{"formula": "cubic GaAs(110)/cubic Si(110) heterojunction", "xc": "r²SCAN+rVV10 with HSE06 band edges", "band offset VBM(GaAs) − VBM(Si) [eV]": 0.165, "band offset CBM(GaAs) − CBM(Si) [eV]": 0.355, "experimental value": "the interface of Si with GaAs: valence band offset = 0.05 eV (Si's edge is the higher, photoemission), conduction band offset = 0.19 eV (GaAs's edge is the higher, (110) face, amorphous Si on GaAs(110), photoemission)"}
{"formula": "P-3m1 TiSe2(0001) on Fm-3m CaTe(100)", "xc": "r²SCAN+rVV10 with HSE06 band edges", "remark": "this method failed a lab check: a barrier's change between two metals on one substrate", "n-SBH [eV]": 2.08, "p-SBH [eV]": -0.0514}
{"formula": "cubic CsCl(110) with a hexagonal Ti(10-11) overlayer", "xc": "r²SCAN+rVV10", "remark": "this method failed a lab check: work of separation", "work of separation [J/m2]": 0.595}
{"formula": "orthorhombic AlInN2(100) [wurtzite (11-20)] with a monoclinic Al2O3(100) overlayer", "xc": "r²SCAN+rVV10", "work of separation [J/m2]": 0.899, "closest atomic contact across the interface [angstrom]": 1.97, "interfacial dipole shift [eV]": -0.982}
{"formula": "HfSe2 monolayer supported on TaN(100)", "xc": "r²SCAN+rVV10", "work per unit area to rigidly separate the interface [J/m2]": 1.47, "vertical separation d_z at the interface [angstrom]": 2.69, "contact work function [eV]": 3.13, "VL shift on addition of the two-dimensional layer [eV]": 1.64}
{"formula": "Im-3m W(100) on Fm-3m SrO(100)", "xc": "r²SCAN+rVV10 with HSE06 band edges", "remark": "this method failed a lab check: a barrier's change between two metals on one substrate", "n-SBH [eV]": 0.561, "p-SBH [eV]": 4.21}
{"formula": "orthorhombic SrHfO3(010)/ReO3-type UO3(100) heterojunction", "xc": "r²SCAN+rVV10 with HSE06 band edges", "band offset VBM(SrHfO3) − VBM(UO3) [eV]": -1.51, "band offset CBM(SrHfO3) − CBM(UO3) [eV]": 1.90}
{"formula": "P21/m HfSe3(001) on Pnma CaTiO3(010), fit 3", "xc": "r²SCAN+rVV10 with HSE06 band edges", "band offset VBM(HfSe3) − VBM(CaTiO3) [eV]": 1.64, "band offset CBM(HfSe3) − CBM(CaTiO3) [eV]": -1.46}